| crystal | space group | functional | result |
|---|---|---|---|
| LaAlGe2 | Cmcm | DFT (r2SCAN) | nearest neighbours (Al–Ge) 2.49 Å; nearest neighbours (La–Ge) 3.19 Å |
| P2Se6Zn2 | C2/m, No. 12 | r2SCAN+rVV10 | nearest neighbours (P–Se) 2.19 Å; nearest neighbours (Zn–Se) 2.66 Å |
| rubidium calcium uranium telluride Rb2CaUTe4 | P2/m, No. 10 | r2SCAN+rVV10 | nearest neighbours (U–Te) 3.04 Å; nearest neighbours (Ca–Te) 3.18 Å; nearest neighbours (Rb–Te) 3.57 Å |
| lithium silver lead fluoride Li2AgPbF8 | Cmmm, No. 65 | DFT (r2SCAN) | nearest neighbours (Li–F) 1.95 Å; nearest neighbours (Pb–F) 2.03 Å; nearest neighbours (Ag–F) 2.04 Å |
| MnAu3Zn2 intermetallic | P4/mmm, No. 123 | DFT (r2SCAN) | nearest neighbours (Au–Zn) 2.72 Å; nearest neighbours (Mn–Au) 2.78 Å |
| ClCsORb2 | Amm2, No. 38 | r2SCAN+rVV10 | nearest neighbours (Rb–O) 2.70 Å; nearest neighbours (Cs–O) 2.79 Å; nearest neighbours (Rb–Cl) 3.35 Å |
| Sc4In5Al2 intermetallic | P2/m, No. 10 | DFT (r2SCAN) | nearest neighbours (Al–Al) 2.61 Å; nearest neighbours (In–Al) 2.84 Å; nearest neighbours (Sc–Al) 2.94 Å; nearest neighbours (In–In) 3.00 Å |
| CuGaMg3Y3Zn | P-6, No. 174 | DFT (r2SCAN) | nearest neighbours (Mg–Cu) 2.78 Å; nearest neighbours (Mg–Zn) 2.83 Å; nearest neighbours (Mg–Ga) 2.84 Å; nearest neighbours (Y–Cu) 3.01 Å |
| GeK2Te4U | P2/m, No. 10 | r2SCAN+rVV10 | nearest neighbours (U–Te) 3.02 Å; nearest neighbours (Ge–Te) 3.03 Å; nearest neighbours (K–Te) 3.47 Å |
| LaSc2Zn9 | R-3m | DFT (r2SCAN) | nearest neighbours (Zn–Zn) 2.57 Å; nearest neighbours (Sc–Zn) 2.99 Å; nearest neighbours (La–Zn) 3.07 Å |
| Ag2Au3 intermetallic | C2/m, No. 12 | DFT (r2SCAN) | nearest neighbours (Ag–Au) 2.90 Å; nearest neighbours (Au–Au) 2.90 Å |
| HfFeSi | P-62m | DFT (r2SCAN) | nearest neighbours (Fe–Si) 2.41 Å; nearest neighbours (Hf–Si) 2.67 Å |
| Sr2Zn2In3 intermetallic | Cmcm, No. 63 | DFT (r2SCAN) | nearest neighbours (Zn–Zn) 2.66 Å; nearest neighbours (Zn–In) 2.71 Å; nearest neighbours (Sr–In) 3.33 Å |
| barium iron titanium oxide Ba4FeTi2O10 | Cmce, No. 64 | r2SCAN+U | nearest neighbours (Ti–O) 1.80 Å; nearest neighbours (Fe–O) 1.87 Å; nearest neighbours (Ba–O) 2.66 Å |
| Au2AgSn intermetallic | Pmmn, No. 59 | DFT (r2SCAN) | nearest neighbours (Au–Ag) 2.94 Å; nearest neighbours (Au–Sn) 2.95 Å |
| Al2CO | I-42d | DFT (r2SCAN) | nearest neighbours (Al–C) 1.91 Å; nearest neighbours (Al–O) 1.96 Å |
| rubidium chromium fluoride Rb6CrF12 | P-1, No. 2 | DFT (r2SCAN) | nearest neighbours (Cr–F) 1.81 Å; nearest neighbours (F–F) 1.96 Å; nearest neighbours (Rb–F) 2.60 Å |
| lanthanum tin silicide La8Sn2Si | C2/m, No. 12 | DFT (r2SCAN) | nearest neighbours (La–Si) 3.02 Å; nearest neighbours (La–Sn) 3.35 Å |
| B2 BeCu | - | DFT (r2SCAN) | nearest neighbours (Cu–Be) 2.31 Å |
| lithium protactinium chloride Li2PaCl6 | P42/mnm, No. 136 | DFT (r2SCAN) | nearest neighbours (Li–Cl) 2.58 Å; nearest neighbours (Pa–Cl) 2.65 Å |
| Cr6RhIr5 intermetallic | Immm, No. 71 | DFT (r2SCAN) | nearest neighbours (Cr–Ir) 2.66 Å; nearest neighbours (Cr–Rh) 2.66 Å |
| rhodium tin germanide Rh2SnGe | Pmmn, No. 59 | DFT (r2SCAN) | nearest neighbours (Rh–Ge) 2.44 Å; nearest neighbours (Rh–Sn) 2.75 Å |
| Y3Ni4Sn2 | C2/m | DFT (r2SCAN) | nearest neighbours (Ni–Ni) 2.40 Å; nearest neighbours (Ni–Sn) 2.54 Å; nearest neighbours (Y–Ni) 2.78 Å |
| TaPt2Zn2 | Cmmm | DFT (r2SCAN) | nearest neighbours (Zn–Zn) 2.42 Å; nearest neighbours (Ta–Zn) 2.70 Å; nearest neighbours (Pt–Zn) 2.74 Å |
| barium tantalum nitride Ba2TaN3 | Cmce, No. 64 | DFT (r2SCAN) | nearest neighbours (Ta–N) 1.91 Å; nearest neighbours (Ba–N) 2.77 Å |
| tin iridium telluride SnIrTe4 | C2/m, No. 12 | r2SCAN+rVV10 | nearest neighbours (Ir–Te) 2.66 Å; nearest neighbours (Sn–Te) 2.93 Å |
| rubidium indium hafnium chloride RbInHfCl6 | P-31c, No. 163 | r2SCAN+rVV10 | nearest neighbours (Hf–Cl) 2.46 Å; nearest neighbours (In–Cl) 3.16 Å; nearest neighbours (Rb–Cl) 3.28 Å |
| silver lead cadmium fluoride Ag2PbCdF8 | I-4m2, No. 119 | DFT (r2SCAN) | nearest neighbours (Pb–F) 2.22 Å; nearest neighbours (Cd–F) 2.36 Å; nearest neighbours (Ag–F) 2.47 Å |
| Ce2Si7 | Cmmm | DFT (r2SCAN) | nearest neighbours (Si–Si) 2.50 Å; nearest neighbours (Ce–Si) 3.01 Å |
| barium palladium copper germanide Ba2PdCu3Ge4 | P-4m2, No. 115 | DFT (r2SCAN) | nearest neighbours (Cu–Ge) 2.53 Å; nearest neighbours (Pd–Ge) 2.53 Å; nearest neighbours (Ba–Ge) 3.41 Å |
| cobalt vanadium sulfide CoV3S8 | P63mc, No. 186 | DFT (r2SCAN) | nearest neighbours (Co–S) 2.24 Å; nearest neighbours (V–S) 2.27 Å |
| langbeinite-type Be3F12K2Mn2 | - | r2SCAN+U | nearest neighbours (Be–F) 1.54 Å; nearest neighbours (Mn–F) 2.10 Å; nearest neighbours (K–F) 2.78 Å |